## zincblende GaAs, boron substitutional on gallium paired with an oxygen substitutional on arsenic (B_Ga–O_As), 0 charge state, S = 1/2, near-C3v symmetry
HSE06 results
remark: this charge is never the stable one
N↑ − N↓ summed over all As atoms: 0.13 electrons
N↑ − N↓ summed over all B atoms: 0.60 electrons
N↑ − N↓ summed over all Ga atoms: 0.24 electrons
N↑ − N↓ summed over all O atoms: 0.03 electrons